AlB₄P₃As₂ in R3m, No. 160, at 3 GPa by SG4 => lowest optical phonon at the zone centre (negative if imaginary) 75.87 cm⁻¹